[r²SCAN+rVV10 on rescaled rev-vdW-DF2 geometries] O in place of one Al atom in the top plane of the Al-terminated Al3Ti(110) surface, O relaxes off the site (remark: the same calculation in rev-vdW-DF2 missed its lab check on pure metals): substitution energy of O for Al (O referenced to gas-phase H2O minus H2, Al to solid Al) = -0.37 eV, impurity segregation energy, E(this site) − E(same site type 5.4 Å deep) = -2.01 eV